DFT results

Calculations on a-Ge0.9Si0.1O1.22N0.52 on top of GaN with r2SCAN with hybrid band edges (remark: a learned potential made the glass; this method failed a lab check: barrier for electrons) yield an electron barrier of 0.754 eV.
With r2SCAN+rVV10 with HSE06 band edges, we obtain for Fm-3m Au(111) on I4/mmm Ca2ZnN2(110), fit 2 (remark: this method failed a lab check: a barrier's change between two metals on one substrate) an electron barrier of 0.578 eV and a hole barrier of 1.02 eV.
With r2SCAN+rVV10 with HSE06 band edges, we obtain for monolayer MoS2 on ZrSiSe (remark: this method failed a lab check: a barrier's change between two contacts, against spectra) an electron barrier of 0.804 eV and a hole barrier of 1.27 eV.
Calculations on the orthorhombic FeB(210)/cubic InP(100) interface with r2SCAN+rVV10 with HSE06 band edges (remark: this method failed a lab check: a barrier's change between two metals on one substrate) yield an electron barrier of 0.715 eV and a hole barrier of 0.667 eV.
Calculations on single-layer HfS2 in contact with Nb(110) with r2SCAN+rVV10 with HSE06 band edges (remark: the sheet didn't stay whole; this method failed a lab check: a barrier's change between two contacts, against spectra) yield an electron barrier of 0.492 eV and a hole barrier of 1.56 eV.
With r2SCAN+rVV10 with HSE06 band edges, we obtain for the cubic Pt(110)/hexagonal AgCoO2(10-10) interface, lattice match 2 (remark: this method failed a lab check: a barrier's change between two metals on one substrate) an electron barrier of 0.984 eV and a hole barrier of 1.81 eV.
With r2SCAN+rVV10 with HSE06 band edges, we obtain for the orthorhombic V2B3(010)/cubic ZnGa2O4(100) interface (remark: this method failed a lab check: a barrier's change between two metals on one substrate) an electron barrier of 1.54 eV and a hole barrier of 2.88 eV.
With r2SCAN with hybrid band edges, we obtain for amorphous Al0.8Ga0.2O1.5 on GaN (remark: a learned potential made the glass; this method failed a lab check: barrier for electrons) an electron barrier of 2.12 eV.
Calculations on Fm-3m Pt(100) on R-3m NaRhO2(10-14) with r2SCAN+rVV10 with HSE06 band edges (remark: this method failed a lab check: a barrier's change between two metals on one substrate) yield an electron barrier of 2.08 eV and a hole barrier of 1.16 eV.
With r2SCAN+rVV10 with HSE06 band edges, we obtain for the cubic Au(100)/rhombohedral SrCN2(01-12) interface, lattice match 2 (remark: this method failed a lab check: a barrier's change between two metals on one substrate) an electron barrier of 3.05 eV and a hole barrier of 1.35 eV.
Calculations on single-layer phosphorene in contact with NbSe2 with r2SCAN+rVV10 with HSE06 band edges (remark: this method failed a lab check: a barrier's change between two contacts, against spectra) yield an electron barrier of 1.32 eV and a hole barrier of 0.201 eV.
Calculations on the cubic LaBi(100)/orthorhombic TlF(100) interface with r2SCAN+rVV10 with HSE06 band edges (remark: this method failed a lab check: a barrier's change between two metals on one substrate) yield an electron barrier of 0.626 eV and a hole barrier of 2.87 eV.